Within r²SCAN, interstitial B at the 90° Shockley partial in Si [Fd-3m] (Burgers vector 1/6⟨112⟩, line along ⟨110⟩, glide plane (111), core structure: glide set, with the double-period reconstruction, one defect per 15.4 Å of line) is found to have a nearest-neighbour distance of B in the bulk, charge state +1 of 2.02 angstrom and a q_Löwdin(B), bulk, defect charge +1 of -0.68 e.